First-principles data

A (110) slab of Mg1 Rh1 Ru1 Zr1 (space group F$\bar{4}$3m) (film thickness 8.9 Å) was studied in PBEsol, where its E$_{surf}$ equals 2.06 J m⁻².
Within LDA, Bi substituting for In (site 1 of 6) in AgIn6Au5Sn3 (space group P1) (1 in 12) (remark: doubtful: it includes the strain energy of another functional's geometry) is found to have a substitutional energy of 0.61 eV.
A (001) slab of Ga2 Os1 (space group Fddd) (film thickness 4.3 Å) was studied in TASK (remark: doubtful), where its workfunction equals 4.35 eV.
La2 Lu2 S1 Se1 Te2 (space group P2/m) was studied in HSE06, where its transverse wave speed c$_T$ in a polycrystalline solid equals 2.056 km s⁻¹ and its elastic Debye temperature θ$_D$ equals 227.0 K.